DFT results

We ran LDA on the PtCu3 (0001) surface (P63/mmc, no. 194) (4.2 Å film) (remark: doubtful: it includes the strain energy of another functional's geometry) and found that its surface formation energy is 1.9 J m-2.
We ran PBEsol on the (110) surface of MgYScAl (F-43m) (5.0 Å film) and found that its surface formation energy is 1.3 J m-2.